Formula & Symmetry & Case & measured & Theory & Remark & Result \\
\hline
GaAlInYO$_6$ & R3, #146 & (0001) biaxial strain, ε$_∥$ = +1%, ε$_⊥$ = 0 & - & r²SCAN+D3(BJ)-ATM & - & harmonic average of the effective mass of holes over crystal directions 2.268 m₀ \\
Au$_2$Pd$_2$Pt$_3$Ni & Fmm2, #42 & - & - & GGA-PBE & - & d$_{max}$ from Ni to its first coordination shell 2.855 angstrom \\
CoNi3Si2 & P21/m & +3.6% biaxial strain in the (001) plane, other dimensions held & - & GGA-PBEsol & - & D(E) averaged from about 0.4 eV below to about 0.4 eV above E$_F$ 0.566 states/eV per atom; mean biaxial stress (tension positive) 14.58 GPa \\
SrBiSbO6 & P312 & - & - & GGA-PBEsol & - & effective mass of electrons 0.43 m₀ \\
Hf$_3$C$_2$ & P6$_3$/mmc, #194 & - & - & r²SCAN+SOC & doubtful: it includes the strain energy of another functional's geometry & ΔE$_f$ -0.87 eV/atom \\
Ga$_3$Hf$_5$ & P6$_3$/mcm, #193 & (0001) biaxial strain, ε$_∥$ = +2.4%, ε$_⊥$ = 0 & - & GGA-PBE & - & D(E) averaged from about 0.4 eV below to about 0.4 eV above E$_F$ 0.742 states/eV per atom \\
CdHgS2 & P-4m2 & on the lattice of CdHgSe2 & - & PET-OMat-S (machine-learned potential) & - & elastic stiffness constant C$_{44}$ 19.50 GPa; ν (Hill average) 0.244; longitudinal acoustic velocity (polycrystalline average) 2.951 km s⁻¹; transverse acoustic velocity v$_T$ in polycrystalline form 1.717 km s⁻¹; Debye characteristic temperature from elastic data 181.8 K \\
Co$_6$MoW & P-6m2, #187 & uniaxial strain ε = -2% along [11-20] & - & GGA-PBE & - & net spin moment 0.23 μ_B/atom \\
Bi$_2$TlRbO$_4$ & C2, #5 & - & - & r²SCAN+D3(BJ) & - & theoretical E$_{gap}$ 2.42 eV \\
pseudobrookite-type Ti$_2$MgO$_5$ & - & at 9 GPa & Ti2MgO5 (Cmcm) at ambient pressure: band gap = 3.6 eV (298 K) & GFN1-xTB (tight binding) & - & theoretical E$_{gap}$ 1.77 eV \\
Zr$_3$HfC$_4$ & P4/mmm, #123 & (001) plane strained biaxially by -1% & - & GGA-PBE & - & D(E) averaged from about 0.2 eV below to about 0.2 eV above E$_F$ 0.140 states/eV per atom \\
Al$_4$GaInN$_6$ & Cm, #8 & - & - & PET-MAD-S 1.6 (machine-learned potential) & - & lowest zone-center optical phonon frequency (negative if imaginary) 119.7 cm-1 \\